{"formula": "am-HfO2 with a surface F concentration of 6.7 at./nm²", "case": "surface Hf atom (bonded to 3 O and 3 F, and to O of the adsorbate; 2.7 Å below the adsorbate-free surface's top heavy atom) beside intact adsorbed MeOH, coverage 0.84 per nm²", "xc": "HSE06 ΔSCF on r²SCAN+rVV10 geometries", "remark": "its lab check passed, but had no case like this; one small patch, and a learned potential made the glass; the surface is metastable, as it has a lower form; a bond of the surface opens; less sure for a transition metal in a compound", "binding energy offset of the hafnium 4f7/2 photoemission peak from the substrate's own peak [eV]": 0.71}
{"formula": "bare (110)-oriented Mo", "case": "band of the Zn-C stretch of CH2 bonded to C and Zn (one mode per cell) at the reacting site after the step ZnEt2 → ZnEt* + Et*, 1.1 nm² cell", "xc": "DFT-PBEsol", "remark": "the product may have lower forms", "bond length averaged over the stretching bonds [Å]": 1.964}
{"formula": "Rh(CH2CHCH2)(CO)2* → Rh(CH2CHCH2)(CO)* + CO* on NH/Rh(111) (NH precoverage = 6.0 nm⁻²)", "case": "1.01 nm² cell", "xc": "rev-vdW-DF2", "remark": "this method missed its lab check on clean surfaces' barriers; the layer rearranges into a higher form than its reference, and a lower one may exist", "ETS − EIS, with the adsorbed reactant as initial state [eV]": 0.14, "saddle-point energy with respect to the gaseous reactant [eV]": -2.24, "TS energy shift, covered minus clean surface, gas-referenced [eV]": 0.77}
{"formula": "Mg-doped wurtzite BeO with Mg on 25% of cation sites", "case": "stress-free, one quasi-random Be36Mg12O48 cell, uniform polarization reversal through the layered hexagonal structure", "xc": "r²SCAN+rVV10", "remark": "this method missed its lab check; real films switch at far lower fields", "intrinsic coercive field from the maximum slope of the switching path, forward [MV/cm]": 38.1, "Ec (intrinsic, max. path slope, backward) [MV/cm]": 35.8}
{"formula": "rutile SnO2", "sg": "P42/mnm", "case": "Rh on Sn's site, net spin 1 μB at charge 0 and 0 μB at charge -1", "xc": "HISS", "remark": "such values missed their lab check", "Eem^vert (e⁻ capture, initial q = 0) [eV]": 0.76, "vertical optical transition energy for electron ionization at q = -1 [eV]": 2.30, "vertical PL energy, valence band hole captured by the defect at q = -1 [eV]": 1.75, "vertical photoionization energy for hole emission from charge state 0 [eV]": 3.29}
{"formula": "adsorbate-free Ir (111) facet", "case": "surface Ir atom (bonded to 9 Ir, and to C and Co of the adsorbate; 0.3 Å above the adsorbate-free surface's top heavy atom; one of 2 alike) beside reacted dicobalt hexacarbonyl tert-butylacetylene (split into C10H9Co2O4 (on Ir), 2 × CO (on Ir) and H (on Ir)), coverage 0.63 per nm²", "xc": "r²SCAN+rVV10", "remark": "other products may be lower", "minimum Ir–Ir bond length [Å]": 2.71, "length of the longest iridium–iridium bond [Å]": 2.91, "length of the Ir-C bond to the adsorbed species [Å]": 1.84, "length of the Ir-Co bond to the adsorbed species [Å]": 2.85}
{"formula": "non-crystalline In-Ga oxide of metal composition In:Ga = 1:2", "case": "O atom (bonded to 1 In and 2 Ga; 2.91 Å from the defect) at interstitial H (charge -1; as H on metal; nearest metals In at 1.7 Å, In at 2.3 Å, Ga at 3.0 Å, In at 3.1 Å and Ga at 3.1 Å)", "xc": "DFT (r2SCAN)", "remark": "not checked against measurements; a learned potential made the glass; usually not the lowest form at this charge; without the cell's charged background, about 0.2 eV higher per unit of positive charge; with the core hole its sign may differ", "O 1s binding energy shift without final-state effects, relative to the O average in the defect-free film [eV]": 0.07, "ΔEB(O 1s, initial state) with respect to the same site in the defect-free cell [eV]": 0.08}
{"formula": "Si–N bond-breaking reaction between H2PO4⁻ and a cluster mimicking silicon nitride (Si(NH2)F2-N(SiH3)2) under aqueous conditions", "case": "3 further explicit waters, etchant at 1 mol/L, associative path", "xc": "ωB97M-V/SMD//B3LYP-D4", "remark": "this method missed its lab check", "free energy ΔG of the fourth reaction intermediate referenced to infinitely separated reactants (adduct, 25 °C) [kJ/mol]": -36.5, "free energy of the fifth transition state (hydrogen transfer) with respect to the isolated reactants at 25 °C [kJ/mol]": -18.3, "ΔG(INT5, adduct) at 25 °C relative to separated reactants [kJ/mol]": -38.8, "G_rel of the 6th TS (Si–N bond scission, T = 25 °C, zero at separated reactants) [kJ/mol]": -19.2, "Gibbs energy ΔG of the post-reactive complex relative to the reactants at infinite separation (25 °C) [kJ/mol]": -59.1}